First-principles data

When the reaction O-SiMe3* + NH3 → O-H* + SiMe3(NH2) (inhibitor's displacement; following O-H* + SiMe3(NMe2) → O-SiMe3* + HNMe2; the grafted Si is bonded to one O of the surface) on α-cristobalite SiO2(101) with 4.9 single silanols per nm² (1.63 nm² cell) is calculated with r2SCAN+rVV10, the length of the new H-O bond in the product is 0.96 Å. We ran r2SCAN+rVV10 on the reaction MoOF5* + H2 → MoHF5(OH)* on amorphous HfO2 with 6.7 OH per nm², carrying the product of MoF6 → MoF5* + F* (with one of the surface's O pulled off it and onto the Mo in the product's settled form) (1.19 nm² cell) (remark: one patch of a glass that a learned potential made; the precursor's own reaction is doubtful) and found that its length of the new H-O bond in the product is 0.97 Å and its length of the new Mo-H bond in the product is 1.65 Å. We ran r2SCAN+rVV10 on the reaction Ru(EtCp)* + H2 → RuH(EtCp)* + H* (with that H on an atom that held the fragment) on non-crystalline Al₂O₃ with 7.2 OH groups per square nanometre and Ru(EtCp) grafted onto O by reaction of 1,1′-diethylruthenocene with a surface O-H group (EtCpH eliminated) (supercell area of 1.11 nm²) (remark: one patch of a glass that a learned potential made; the slab has a lower form) and found that its length of the new H-O bond in the product is 0.97 Å and its length of the new Ru-H bond in the product is 1.67 Å.